First-principles data

[r²SCAN] Rb2Pd3Se4 (space group Fddd): maximum distance from Pd to its first-shell neighbors = 2.478 Å
[GGA-PBEsol] PdAuSn6Bi2 (space group P2), biaxially strained by -1.2% in the (100) plane: maximum distance from Pd to its first-shell neighbors = 2.870 Å, ε⊥ (normal to the (100) plane) = 1.392 %
[GGA-PBEsol] ordered PdGe0.4Si0.6 (space group C2/m), 4 GPa: maximum distance from Pd to its first-shell neighbors = 2.910 Å, relative volume change = -2.701 %
[GGA-PBE] B19 TiPd (space group Pmma), +3% uniaxial strain along [010]: maximum distance from Pd to its first-shell neighbors = 2.928 Å, average Poisson strain = -0.845 %
[GGA-PBEsol] PtPdSi2 (space group Pmn21), +2.4% uniaxial strain along [100]: maximum distance from Pd to its first-shell neighbors = 2.899 Å, average Poisson strain = -0.909 %
[GGA-PBE] Ag2PdO2 (space group Immm), biaxially strained by +3.6% in the (001) plane: maximum distance from Pd to its first-shell neighbors = 2.075 Å, ε⊥ (normal to the (001) plane) = -4.337 %
[GGA-PBEsol] PdNiSi2 (space group Pmm2): maximum distance from Pd to its first-shell neighbors = 2.846 Å
[r²SCAN] Ba2PdO3 (space group Immm), +1.5% biaxial strain in the (001) plane: maximum distance from Pd to its first-shell neighbors = 2.083 Å, ε⊥ (normal to the (001) plane) = -0.866 %
[r²SCAN] Cu2PdSn (space group P21/m), biaxially strained by -0.5% in the (001) plane: maximum distance from Pd to its first-shell neighbors = 2.874 Å, ε⊥ (normal to the (001) plane) = 0.618 %
[GGA-PBEsol] CoPdGe2 (space group Pmn21): maximum distance from Pd to its first-shell neighbors = 2.915 Å
[GGA-PBEsol] PtPdGeSi (space group Pmn21), +1% uniaxial strain parallel to [001]: maximum distance from Pd to its first-shell neighbors = 3.062 Å, average Poisson strain = -0.359 %
[GGA-PBEsol] Fe3Co4PtPd4 (space group Pmm2), biaxially strained by -1.5% in the (010) plane: maximum distance from Pd to its first-shell neighbors = 2.643 Å, ε⊥ (normal to the (010) plane) = 1.758 %
[r²SCAN] RuPdGe2 (space group Pmn21), biaxially strained by -0.75% in the (100) plane: maximum distance from Pd to its first-shell neighbors = 2.581 Å, ε⊥ (normal to the (100) plane) = 0.851 %
[LDA] PdAuSn8 (space group C222): maximum distance from Pd to its first-shell neighbors = 2.771 Å
[GGA-PBEsol] Co2PtPd (space group Pmmm), biaxially strained by +0.75% in the (001) plane: maximum distance from Pd to its first-shell neighbors = 2.659 Å, ε⊥ (normal to the (001) plane) = -0.471 %
[GGA-PBE] KLaPdO3 (space group C2/m), biaxially strained by +1.6% in the (010) plane: maximum distance from Pd to its first-shell neighbors = 2.109 Å, ε⊥ (normal to the (010) plane) = -0.606 %
[PBE+D3(BJ)] PdNiTe4 (space group P2/m), biaxially strained by +1.5% in the (001) plane: maximum distance from Pd to its first-shell neighbors = 2.705 Å, ε⊥ (normal to the (001) plane) = -1.227 %
[GGA-PBEsol] NiPd3Ge4 (space group Pm), biaxially strained by +1.2% in the (001) plane: maximum distance from Pd to its first-shell neighbors = 2.965 Å, ε⊥ (normal to the (001) plane) = -1.359 %
[GGA-PBEsol] PdSeS (space group P21/c), biaxially strained by -0.8% in the (010) plane: maximum distance from Pd to its first-shell neighbors = 2.422 Å, ε⊥ (normal to the (010) plane) = 1.579 %
[GGA-PBEsol] PdNi3 (space group Cmmm), biaxially strained by -1.2% in the (100) plane: maximum distance from Pd to its first-shell neighbors = 2.561 Å, ε⊥ (normal to the (100) plane) = 1.023 %
[GGA-PBE] Co3PdTe4 (space group P2/m), biaxially strained by -2.4% in the (100) plane (remark: doubtful): maximum distance from Pd to its first-shell neighbors = 2.776 Å, ε⊥ (normal to the (100) plane) = 2.510 %
[LDA] Fe2CoPd3Ni2 (space group Pmmm), biaxially strained by +3% in the (100) plane: maximum distance from Pd to its first-shell neighbors = 2.698 Å, ε⊥ (normal to the (100) plane) = -3.775 %
[GGA-PBEsol] Fe2Co2PdNi3 (space group Pmm2): maximum distance from Pd to its first-shell neighbors = 2.568 Å
[GGA-PBEsol] La2PdCoSi4 (space group Amm2), at 16 GPa: maximum distance from Pd to its first-shell neighbors = 2.406 Å, relative volume change = -11.00 %